Simulation summary

crystal  symmetry  case  functional  remark  isotropic ¹⁷⁷Hf hyperfine coupling a [MHz]  axial ¹⁷⁷Hf hyperfine coupling b (A∥ = a + 2b) [MHz]
monoclinic HfO₂  #14  W_{Hf}–Lu_{Hf}, charge -1, spin 1, about C1 symmetry, nucleus: Hf with 7 O at 2.04 to 2.24 Å, 3.4 Å from the atom with the most spin  DD-PBE0 on HSE06 geometries  hardly checked against measurements for such a metal; the isotropic part lacks core polarization  5.39  0.19